DFT results

r2SCAN gives monoclinic Ta₃V₇Si₆ (Cm) a modulus of rigidity of 118 GPa and a Young's modulus E of 298 GPa.
r2SCAN+D4 gives triclinic Sb₃SeS₃ (P1̄) a modulus of rigidity of 9 GPa and a Young's modulus E of 22 GPa.
r2SCANh predicts that orthorhombic LuBi₁₆Mg₇O₄₈ (Fmmm) has an E_form of -1.40 eV per atom.
r2SCAN+rVV10 gives triclinic Ba₃Si₂B₆O₁₆ (P1̄) an E_form of -3.02 eV per atom.
r2SCAN gives the (213̄0) surface plane of hexagonal W₂Ni₃Si (P6₃/mmc) a work function Φ of 4.57 eV.
r2SCAN+rVV10 predicts that trigonal CaMg₂N₂ (P3̄m1) has a theoretical density of 2.98 g/cm³, a ΔE vs. competing phases of -56 meV atom⁻¹ and a cohesion energy of 4.12 eV per atom.
r2SCAN gives the (100) surface plane of cubic Mn₆ZnGaN₂ (Fm3̄m) (remark: on the Mn2ZnGa side of (100), next to Mn and Zn) an adsorption energy ΔE_ads of H₂ dissociated into neighboring fragments, calculated with r2SCAN of 0.21 eV.
r2SCAN gives a dilute Cu solute in L12 ScIr₃ a Cu solution energy E_sol of 0.48 eV, a solution energy of Cu at the solubility limit of 0.48 eV, a Cu-induced volume change per dopant atom of -1.5 Å3 and a solution enthalpy difference (at saturation minus from the element) of 0.00 eV.